Relaxed structures from a DFT study of these cases:
- a 2-atom Zn cluster on Si(111), with one CH3 on each top Si atom
- a single Zn adatom on Si(111), with one CH3 on each top Si atom
- a 3-atom Zn cluster on Si(111), with one CH3 on each top Si atom
- a 4-atom Zn cluster on Si(111), with one CH3 on each top Si atom
- a 5-atom Zn cluster on Si(111), with one CH3 on each top Si atom
- a 6-atom Zn cluster on Si(111), with one CH3 on each top Si atom

They can include metastable forms and reference structures, such as a clean host or a free molecule. Learned potentials proposed many of the starting structures, and made any amorphous part.

A slab (C9H36Si54Zn6), relaxed in r2SCAN+rVV10 with the first 27 atoms held:
105
Lattice="11.531 0 0 -5.7655 9.9861 0 0 0 29.4" pbc="T T F"
H 1.919 1.111 2
H 5.762 1.111 2
H 9.606 1.111 2
H -0.003 4.44 2
H 3.841 4.44 2
H 7.684 4.44 2
H -1.925 7.769 2
H 1.919 7.769 2
H 5.762 7.769 2
Si 1.919 1.111 3.496
Si 5.762 1.111 3.496
Si 9.606 1.111 3.496
Si -0.003 4.44 3.496
Si 3.841 4.44 3.496
Si 7.684 4.44 3.496
Si -1.925 7.769 3.496
Si 1.919 7.769 3.496
Si 5.762 7.769 3.496
Si 3.841 0.002 4.28
Si 7.684 0.002 4.28
Si 11.528 0.002 4.28
Si 1.919 3.33 4.28
Si 5.762 3.33 4.28
Si 9.606 3.33 4.28
Si -0.003 6.659 4.28
Si 3.841 6.659 4.28
Si 7.684 6.659 4.28
Si 3.836 0.004 6.629
Si 7.685 0.003 6.629
Si 11.527 0.004 6.63
Si 1.915 3.33 6.63
Si 5.761 3.332 6.631
Si 9.606 3.329 6.629
Si -0.005 6.656 6.629
Si 3.84 6.659 6.631
Si 7.682 6.659 6.631
Si -0.005 2.221 7.419
Si 3.837 2.223 7.412
Si 7.684 2.223 7.412
Si -1.928 5.547 7.412
Si 1.917 5.548 7.412
Si 5.76 5.55 7.418
Si -3.851 8.879 7.412
Si -0.005 8.879 7.398
Si 3.841 8.879 7.412
Si -0.005 8.88 9.744
Si -0.005 2.223 9.774
Si 3.833 2.227 9.763
Si 7.687 2.225 9.763
Si -1.928 5.544 9.763
Si 1.917 5.546 9.763
Si 5.76 5.551 9.771
Si -3.854 8.883 9.763
Si 3.845 8.883 9.763
Si 5.759 1.112 10.525
Si -1.927 7.77 10.526
Si 1.916 7.772 10.525
Si 1.917 1.112 10.561
Si 9.603 1.112 10.561
Si -0.006 4.443 10.561
Si 3.838 4.443 10.563
Si 7.68 4.441 10.562
Si 5.761 7.769 10.562
C 5.753 1.104 12.433
C -1.925 7.768 12.433
C 1.907 7.776 12.433
C 1.921 1.108 12.467
C 9.592 1.107 12.467
C 3.83 4.444 12.469
C 7.676 4.435 12.468
C -0.01 4.451 12.466
C 5.759 7.771 12.469
H 6.365 0.286 12.822
H 4.737 0.984 12.816
H 6.155 2.042 12.823
H -1.326 6.941 12.822
H 2.503 6.947 12.823
H -2.943 7.659 12.815
H 0.888 7.669 12.815
H -1.514 8.703 12.825
H 2.324 8.708 12.824
H 2.525 0.287 12.86
H 10.184 0.281 12.865
H 0.91 0.99 12.861
H 8.575 1.003 12.854
H 2.328 2.039 12.865
H 10.004 2.035 12.868
H 0.595 3.637 12.868
H 4.428 3.623 12.87
H 8.288 3.623 12.864
H -1.023 4.337 12.857
H 2.815 4.335 12.858
H 6.663 4.308 12.857
H 0.393 5.387 12.86
H 4.239 5.376 12.865
H 8.069 5.372 12.87
H 6.364 6.953 12.864
H 4.746 7.653 12.861
H 6.161 8.705 12.865
Zn 0.012 7.216 15.533
Zn -1.478 9.71 15.534
Zn 1.435 9.72 15.535
Zn 5.736 1.833 15.694
Zn -2.541 7.381 15.693
Zn 2.565 7.421 15.694

A slab (C9H36Si54Zn6), relaxed in r2SCAN+rVV10 with the first 27 atoms held:
105
Lattice="11.531 0 0 -5.7655 9.9861 0 0 0 29.4" pbc="T T F"
H 1.919 1.111 2
H 5.762 1.111 2
H 9.606 1.111 2
H -0.003 4.44 2
H 3.841 4.44 2
H 7.684 4.44 2
H -1.925 7.769 2
H 1.919 7.769 2
H 5.762 7.769 2
Si 1.919 1.111 3.496
Si 5.762 1.111 3.496
Si 9.606 1.111 3.496
Si -0.003 4.44 3.496
Si 3.841 4.44 3.496
Si 7.684 4.44 3.496
Si -1.925 7.769 3.496
Si 1.919 7.769 3.496
Si 5.762 7.769 3.496
Si 3.841 0.002 4.28
Si 7.684 0.002 4.28
Si 11.528 0.002 4.28
Si 1.919 3.33 4.28
Si 5.762 3.33 4.28
Si 9.606 3.33 4.28
Si -0.003 6.659 4.28
Si 3.841 6.659 4.28
Si 7.684 6.659 4.28
Si 3.839 0.001 6.628
Si 7.684 0.002 6.628
Si 11.528 0.002 6.628
Si -1.923 3.332 6.627
Si 1.919 3.332 6.627
Si 5.761 3.332 6.627
Si -0.004 6.657 6.628
Si 3.841 6.658 6.628
Si 7.684 6.659 6.629
Si -0.001 2.222 7.41
Si 3.839 2.221 7.41
Si 7.685 2.223 7.405
Si -1.926 5.55 7.416
Si 1.918 5.55 7.415
Si 5.763 5.55 7.415
Si -3.848 8.878 7.414
Si -0.004 8.877 7.408
Si 3.841 8.877 7.41
Si 0.001 2.223 9.759
Si 3.838 2.223 9.758
Si 7.688 2.225 9.751
Si -1.926 5.548 9.768
Si 1.918 5.549 9.766
Si 5.764 5.551 9.766
Si -3.848 8.878 9.765
Si -0.004 8.873 9.756
Si 3.841 8.874 9.758
Si 5.766 1.111 10.526
Si 9.608 1.11 10.532
Si 1.919 1.111 10.553
Si -0.004 4.439 10.558
Si 3.841 4.441 10.551
Si 7.683 4.438 10.559
Si -1.926 7.769 10.554
Si 1.918 7.77 10.552
Si 5.761 7.77 10.558
C 5.769 1.118 12.431
C 9.6 1.114 12.437
C 1.918 1.115 12.46
C -0.004 4.438 12.464
C 3.84 4.43 12.458
C 7.68 4.431 12.466
C -1.919 7.779 12.46
C 1.912 7.781 12.46
C 5.754 7.772 12.464
H 5.142 0.312 12.821
H 8.994 0.296 12.831
H 6.777 0.987 12.829
H 10.608 1.004 12.84
H 1.507 2.049 12.85
H 9.184 2.049 12.821
H 5.379 2.066 12.811
H 3.235 3.605 12.84
H -0.905 7.663 12.847
H -2.319 8.717 12.85
H 1.495 8.717 12.839
H 1.319 0.294 12.859
H 2.932 1.006 12.853
H -0.612 3.62 12.856
H 7.069 3.614 12.856
H 1.008 4.32 12.856
H 4.852 4.313 12.852
H 8.69 4.308 12.862
H -0.408 5.373 12.855
H 3.43 5.357 12.863
H 7.278 5.367 12.86
H 5.151 6.95 12.854
H -2.525 6.965 12.863
H 1.312 6.961 12.859
H 2.925 7.682 12.857
H 6.766 7.662 12.86
H 5.342 8.704 12.856
Zn 4.233 2.163 15.446
Zn -0.714 9.678 15.588
Zn 9.313 1.709 15.802
Zn 2.05 9.621 15.754
Zn 6.786 2.176 15.973
Zn 8.042 0.967 17.909

A slab (C9H36Si54Zn6), relaxed in r2SCAN+rVV10 with the first 27 atoms held:
105
Lattice="11.531 0 0 -5.7655 9.9861 0 0 0 29.4" pbc="T T F"
H 1.919 1.111 2
H 5.762 1.111 2
H 9.606 1.111 2
H -0.003 4.44 2
H 3.841 4.44 2
H 7.684 4.44 2
H -1.925 7.769 2
H 1.919 7.769 2
H 5.762 7.769 2
Si 1.919 1.111 3.496
Si 5.762 1.111 3.496
Si 9.606 1.111 3.496
Si -0.003 4.44 3.496
Si 3.841 4.44 3.496
Si 7.684 4.44 3.496
Si -1.925 7.769 3.496
Si 1.919 7.769 3.496
Si 5.762 7.769 3.496
Si 3.841 0.002 4.28
Si 7.684 0.002 4.28
Si 11.528 0.002 4.28
Si 1.919 3.33 4.28
Si 5.762 3.33 4.28
Si 9.606 3.33 4.28
Si -0.003 6.659 4.28
Si 3.841 6.659 4.28
Si 7.684 6.659 4.28
Si 3.843 0 6.626
Si 7.683 0.002 6.627
Si 11.528 0.002 6.627
Si 1.918 3.33 6.627
Si 5.763 3.329 6.626
Si 9.606 3.33 6.627
Si -3.846 6.66 6.626
Si -0.004 6.659 6.627
Si 3.84 6.66 6.626
Si -0.003 2.22 7.411
Si 3.841 2.219 7.407
Si 7.685 2.22 7.412
Si -1.926 5.549 7.412
Si 1.918 5.55 7.408
Si 5.763 5.549 7.404
Si -3.845 8.88 7.409
Si -0.002 8.876 7.415
Si 3.839 8.879 7.41
Si 5.766 5.55 9.749
Si -0.002 2.219 9.759
Si 3.843 2.216 9.754
Si 7.686 2.217 9.76
Si -1.926 5.55 9.76
Si 1.916 5.551 9.755
Si -3.841 8.88 9.756
Si -0.001 8.875 9.765
Si 3.838 8.879 9.756
Si 1.921 1.112 10.549
Si 5.764 1.109 10.55
Si -0.004 4.438 10.544
Si 3.843 4.439 10.527
Si 7.684 4.437 10.545
Si 5.765 7.771 10.531
Si 9.609 1.109 10.552
Si -1.924 7.767 10.555
Si 1.923 7.766 10.556
C 3.842 4.443 12.435
C 5.761 7.776 12.435
C 1.926 1.119 12.455
C 5.764 1.118 12.455
C 9.609 1.113 12.458
C -0.001 4.44 12.45
C 7.667 4.447 12.454
C -1.929 7.769 12.461
C 1.93 7.759 12.464
H 2.939 1.006 12.847
H 9.189 2.042 12.848
H 1.52 2.057 12.841
H 5.356 2.054 12.843
H -0.606 3.623 12.847
H 3.243 3.613 12.82
H 7.054 3.634 12.848
H 1.013 4.322 12.839
H 4.856 4.341 12.829
H -0.401 5.376 12.844
H 3.424 5.375 12.821
H 7.255 5.389 12.827
H 5.152 6.96 12.83
H 6.77 7.66 12.836
H -2.336 8.704 12.85
H 5.353 8.71 12.826
H 1.319 0.304 12.856
H 5.157 0.303 12.856
H 9.015 0.287 12.854
H 6.775 1.008 12.85
H 10.623 1.016 12.85
H 8.674 4.339 12.863
H 1.331 6.935 12.857
H -2.537 6.951 12.854
H -0.918 7.655 12.856
H 2.945 7.652 12.852
H 1.52 8.69 12.861
Zn 6.436 5.767 15.538
Zn 2.276 3.825 15.558
Zn 4.874 3.337 15.781
Zn 3.77 5.922 15.859
Zn 5.273 8.026 16.125
Zn 5.437 6.047 17.852

A slab (C9H36Si54Zn6), relaxed in PBEsol with the first 27 atoms held:
105
Lattice="11.531 0 0 -5.7655 9.9861 0 0 0 29.4" pbc="T T F"
H 1.919 1.111 2
H 5.762 1.111 2
H 9.606 1.111 2
H -0.003 4.44 2
H 3.841 4.44 2
H 7.684 4.44 2
H -1.925 7.769 2
H 1.919 7.769 2
H 5.762 7.769 2
Si 1.919 1.111 3.496
Si 5.762 1.111 3.496
Si 9.606 1.111 3.496
Si -0.003 4.44 3.496
Si 3.841 4.44 3.496
Si 7.684 4.44 3.496
Si -1.925 7.769 3.496
Si 1.919 7.769 3.496
Si 5.762 7.769 3.496
Si 3.841 0.002 4.28
Si 7.684 0.002 4.28
Si 11.528 0.002 4.28
Si 1.919 3.33 4.28
Si 5.762 3.33 4.28
Si 9.606 3.33 4.28
Si -0.003 6.659 4.28
Si 3.841 6.659 4.28
Si 7.684 6.659 4.28
Si 3.837 0.004 6.627
Si 7.685 0.004 6.627
Si 11.526 0.002 6.625
Si 1.917 3.328 6.627
Si 5.761 3.331 6.629
Si 9.603 3.328 6.627
Si -0.005 6.659 6.626
Si 3.841 6.66 6.627
Si 7.68 6.66 6.627
Si -0.006 2.219 7.407
Si 3.839 2.222 7.412
Si 7.682 2.221 7.412
Si -1.929 5.549 7.398
Si 1.919 5.548 7.398
Si 5.761 5.55 7.412
Si -3.85 8.88 7.407
Si -0.005 8.881 7.398
Si 3.841 8.879 7.407
Si -1.933 5.548 9.744
Si 1.922 5.548 9.744
Si -0.004 8.886 9.744
Si -0.006 2.216 9.757
Si 3.838 2.223 9.763
Si 7.682 2.222 9.763
Si 5.761 5.551 9.763
Si -3.854 8.884 9.757
Si 3.845 8.883 9.757
Si -0.007 4.443 10.515
Si -1.925 7.77 10.515
Si 1.915 7.769 10.515
Si 1.917 1.114 10.554
Si 5.759 1.113 10.55
Si 9.602 1.113 10.554
Si 3.838 4.442 10.55
Si 7.682 4.441 10.55
Si 5.761 7.769 10.554
C -0.014 4.444 12.421
C -1.927 7.77 12.421
C 1.91 7.765 12.421
C 1.906 1.116 12.46
C 5.753 1.101 12.455
C 9.599 1.105 12.46
C 3.824 4.45 12.455
C 7.689 4.444 12.456
C 5.762 7.773 12.46
H 4.735 0.931 12.845
H 0.885 0.964 12.847
H 0.647 3.651 12.811
H -1.034 4.264 12.803
H 2.804 4.295 12.843
H 0.339 5.413 12.815
H -1.275 6.97 12.814
H 2.567 6.97 12.811
H -2.947 7.602 12.805
H 0.889 7.592 12.806
H -1.565 8.736 12.812
H 2.265 8.733 12.813
H 2.542 0.312 12.863
H 6.403 0.303 12.851
H 10.236 0.297 12.854
H 8.58 0.953 12.851
H 2.279 2.073 12.859
H 6.113 2.06 12.86
H 9.974 2.059 12.865
H 4.462 3.648 12.86
H 8.334 3.644 12.853
H 6.673 4.287 12.852
H 4.193 5.409 12.854
H 8.059 5.404 12.852
H 6.405 6.972 12.858
H 4.745 7.616 12.856
H 6.133 8.732 12.854
Zn -1.451 5.825 15.507
Zn 1.452 5.792 15.503
Zn 0.01 8.32 15.51
Zn -0.023 3.704 15.681
Zn -2.545 8.14 15.683
Zn 2.559 8.097 15.684

A slab (C9H36Si54Zn6), relaxed in rev-vdW-DF2 with the first 27 atoms held:
105
Lattice="11.531 0 0 -5.7655 9.9861 0 0 0 29.4" pbc="T T F"
H 1.919 1.111 2
H 5.762 1.111 2
H 9.606 1.111 2
H -0.003 4.44 2
H 3.841 4.44 2
H 7.684 4.44 2
H -1.925 7.769 2
H 1.919 7.769 2
H 5.762 7.769 2
Si 1.919 1.111 3.496
Si 5.762 1.111 3.496
Si 9.606 1.111 3.496
Si -0.003 4.44 3.496
Si 3.841 4.44 3.496
Si 7.684 4.44 3.496
Si -1.925 7.769 3.496
Si 1.919 7.769 3.496
Si 5.762 7.769 3.496
Si 3.841 0.002 4.28
Si 7.684 0.002 4.28
Si 11.528 0.002 4.28
Si 1.919 3.33 4.28
Si 5.762 3.33 4.28
Si 9.606 3.33 4.28
Si -0.003 6.659 4.28
Si 3.841 6.659 4.28
Si 7.684 6.659 4.28
Si 3.84 0.003 6.636
Si 7.686 0.003 6.636
Si 11.528 0.002 6.635
Si 1.919 3.328 6.636
Si 5.763 3.33 6.637
Si 9.606 3.328 6.636
Si -0.003 6.659 6.635
Si 3.843 6.659 6.636
Si 7.683 6.66 6.636
Si -0.003 2.219 7.428
Si 3.841 2.221 7.432
Si 7.684 2.221 7.432
Si -1.926 5.549 7.422
Si 1.921 5.548 7.422
Si 5.763 5.549 7.432
Si -3.847 8.879 7.428
Si -0.002 8.88 7.422
Si 3.843 8.879 7.428
Si -0.003 2.215 9.785
Si 3.841 2.22 9.79
Si 7.685 2.22 9.79
Si -1.929 5.546 9.776
Si 1.924 5.546 9.776
Si 5.763 5.549 9.79
Si -3.851 8.881 9.785
Si -0.002 8.883 9.777
Si 3.846 8.88 9.786
Si 1.92 1.111 10.589
Si 5.763 1.111 10.585
Si 9.606 1.111 10.589
Si -0.002 4.44 10.559
Si 3.842 4.439 10.585
Si 7.685 4.439 10.585
Si -1.923 7.768 10.559
Si 1.919 7.767 10.559
Si 5.764 7.767 10.589
C 1.915 1.114 12.505
C 5.759 1.102 12.501
C 9.605 1.104 12.505
C -0.005 4.442 12.473
C 3.836 4.446 12.501
C 7.693 4.439 12.501
C -1.921 7.767 12.474
C 1.917 7.764 12.473
C 5.768 7.769 12.505
H 2.54 0.301 12.905
H 6.392 0.294 12.895
H 10.23 0.29 12.899
H 0.898 0.98 12.901
H 4.743 0.956 12.895
H 8.588 0.97 12.901
H 2.308 2.063 12.899
H 6.142 2.053 12.901
H 9.998 2.051 12.904
H 0.639 3.642 12.867
H 4.463 3.635 12.902
H 8.324 3.629 12.894
H -1.02 4.286 12.865
H 2.819 4.309 12.896
H 6.678 4.301 12.903
H 0.369 5.401 12.865
H 4.224 5.397 12.893
H 8.083 5.39 12.895
H -1.281 6.961 12.866
H 2.558 6.96 12.864
H 6.397 6.957 12.899
H -2.936 7.616 12.868
H 0.9 7.61 12.866
H 4.753 7.631 12.906
H -1.542 8.723 12.864
H 2.291 8.72 12.867
H 6.158 8.719 12.899
Zn -1.535 5.783 15.706
Zn 1.533 5.753 15.707
Zn 0.014 8.425 15.706
Zn -0.024 3.517 15.927
Zn -2.704 8.243 15.93
Zn 2.729 8.202 15.927

A slab (C9H36Si54Zn6), relaxed in PBEsol with the first 27 atoms held:
105
Lattice="11.531 0 0 -5.7655 9.9861 0 0 0 29.4" pbc="T T F"
H 1.919 1.111 2
H 5.762 1.111 2
H 9.606 1.111 2
H -0.003 4.44 2
H 3.841 4.44 2
H 7.684 4.44 2
H -1.925 7.769 2
H 1.919 7.769 2
H 5.762 7.769 2
Si 1.919 1.111 3.496
Si 5.762 1.111 3.496
Si 9.606 1.111 3.496
Si -0.003 4.44 3.496
Si 3.841 4.44 3.496
Si 7.684 4.44 3.496
Si -1.925 7.769 3.496
Si 1.919 7.769 3.496
Si 5.762 7.769 3.496
Si 3.841 0.002 4.28
Si 7.684 0.002 4.28
Si 11.528 0.002 4.28
Si 1.919 3.33 4.28
Si 5.762 3.33 4.28
Si 9.606 3.33 4.28
Si -0.003 6.659 4.28
Si 3.841 6.659 4.28
Si 7.684 6.659 4.28
Si 3.841 0.001 6.626
Si 7.684 0.001 6.626
Si 11.529 0.001 6.626
Si 1.919 3.331 6.625
Si 5.762 3.331 6.625
Si 9.607 3.33 6.625
Si -0.003 6.658 6.626
Si 3.842 6.658 6.625
Si 7.685 6.658 6.625
Si -0.002 2.221 7.403
Si 3.841 2.221 7.405
Si 7.684 2.221 7.404
Si -1.924 5.548 7.407
Si 5.764 5.549 7.407
Si 1.919 5.55 7.408
Si -3.846 8.876 7.406
Si -0.003 8.877 7.407
Si 3.841 8.877 7.406
Si 0.001 2.221 9.749
Si 3.84 2.22 9.751
Si 7.687 2.221 9.751
Si -1.922 5.547 9.754
Si 1.921 5.55 9.757
Si 5.766 5.548 9.754
Si -3.847 8.875 9.753
Si -0.003 8.875 9.755
Si 3.842 8.874 9.753
Si 1.92 1.108 10.538
Si 5.764 1.111 10.533
Si 9.61 1.109 10.531
Si 0 4.438 10.544
Si 3.843 4.439 10.54
Si 7.687 4.438 10.545
Si -1.925 7.766 10.542
Si 1.92 7.769 10.548
Si 5.763 7.766 10.545
C 1.908 1.105 12.443
C 5.755 1.119 12.441
C 9.609 1.118 12.437
C 0.002 4.433 12.449
C 3.847 4.443 12.447
C -1.931 7.75 12.448
C 7.684 4.438 12.451
C 1.919 7.768 12.455
C 5.761 7.765 12.45
H 1.254 0.309 12.832
H 5.088 0.329 12.829
H 8.95 0.333 12.841
H 2.92 0.934 12.848
H 6.764 0.944 12.849
H 10.622 0.95 12.837
H 1.544 2.067 12.837
H 5.397 2.09 12.824
H 9.249 2.088 12.819
H -0.664 3.647 12.841
H 3.204 3.639 12.844
H 7.049 3.628 12.845
H 1.014 4.247 12.841
H 4.864 4.289 12.841
H -0.346 5.4 12.845
H 3.471 5.401 12.84
H 7.298 5.393 12.843
H -2.586 6.95 12.829
H 1.26 6.977 12.848
H 5.11 6.966 12.84
H -0.917 7.577 12.843
H 6.776 7.6 12.845
H 5.394 8.725 12.846
H 8.7 4.294 12.85
H 2.933 7.596 12.85
H -2.294 8.708 12.855
H 1.562 8.735 12.851
Zn 3.937 2.191 15.453
Zn -1.049 9.694 15.606
Zn 8.98 1.72 15.81
Zn 1.682 9.64 15.815
Zn 6.462 2.21 16.09
Zn 7.787 0.978 17.977

A slab (C9H36Si54Zn6), relaxed in rev-vdW-DF2 with the first 27 atoms held:
105
Lattice="11.531 0 0 -5.7655 9.9861 0 0 0 29.4" pbc="T T F"
H 1.919 1.111 2
H 5.762 1.111 2
H 9.606 1.111 2
H -0.003 4.44 2
H 3.841 4.44 2
H 7.684 4.44 2
H -1.925 7.769 2
H 1.919 7.769 2
H 5.762 7.769 2
Si 1.919 1.111 3.496
Si 5.762 1.111 3.496
Si 9.606 1.111 3.496
Si -0.003 4.44 3.496
Si 3.841 4.44 3.496
Si 7.684 4.44 3.496
Si -1.925 7.769 3.496
Si 1.919 7.769 3.496
Si 5.762 7.769 3.496
Si 3.841 0.002 4.28
Si 7.684 0.002 4.28
Si 11.528 0.002 4.28
Si 1.919 3.33 4.28
Si 5.762 3.33 4.28
Si 9.606 3.33 4.28
Si -0.003 6.659 4.28
Si 3.841 6.659 4.28
Si 7.684 6.659 4.28
Si 3.84 0.002 6.637
Si 7.684 0.001 6.636
Si 11.528 0.002 6.636
Si -1.924 3.331 6.635
Si 1.919 3.332 6.635
Si 5.761 3.332 6.636
Si -0.004 6.658 6.636
Si 3.841 6.657 6.636
Si 7.684 6.659 6.637
Si 0 2.222 7.426
Si 3.839 2.222 7.428
Si 7.684 2.223 7.421
Si -1.925 5.549 7.43
Si 1.918 5.551 7.432
Si 5.763 5.55 7.431
Si -3.847 8.879 7.43
Si -0.003 8.877 7.426
Si 3.84 8.876 7.426
Si 0.002 2.224 9.781
Si 3.837 2.223 9.785
Si 7.684 2.224 9.775
Si -1.926 5.548 9.788
Si 1.918 5.551 9.791
Si 5.763 5.55 9.79
Si -3.847 8.879 9.788
Si -0.003 8.874 9.783
Si 3.841 8.875 9.781
Si 1.919 1.112 10.586
Si 5.763 1.111 10.561
Si 9.608 1.112 10.555
Si -0.004 4.44 10.585
Si 3.84 4.441 10.583
Si 7.683 4.438 10.585
Si -1.926 7.768 10.58
Si 1.919 7.772 10.586
Si 5.762 7.77 10.584
C 1.922 1.112 12.503
C 5.77 1.112 12.476
C 9.603 1.114 12.466
C -0.008 4.433 12.502
C 3.84 4.44 12.499
C 7.683 4.428 12.502
C -1.927 7.766 12.496
C 1.914 7.777 12.504
C 5.759 7.775 12.501
H 1.3 0.296 12.899
H 5.13 0.309 12.873
H 8.969 0.306 12.86
H 2.941 0.981 12.896
H 6.788 0.96 12.864
H 10.617 0.97 12.867
H 1.528 2.059 12.9
H 5.397 2.07 12.866
H 9.217 2.065 12.861
H -0.633 3.617 12.892
H 3.21 3.63 12.893
H 7.056 3.613 12.891
H 1.009 4.297 12.899
H 4.857 4.301 12.894
H 8.7 4.288 12.897
H -0.402 5.379 12.9
H 3.453 5.39 12.896
H 7.293 5.375 12.902
H -2.558 6.957 12.89
H 1.292 6.959 12.896
H 5.125 6.97 12.898
H -0.911 7.623 12.891
H 2.931 7.649 12.902
H 6.775 7.634 12.898
H -2.313 8.717 12.892
H 1.516 8.724 12.897
H 5.376 8.729 12.891
Zn 7.258 1.173 15.93
Zn 4.77 2.445 15.87
Zn -0.64 9.319 15.901
Zn 3.791 9.7 15.926
Zn 9.666 2.458 16.013
Zn 8.7 1.03 18.173
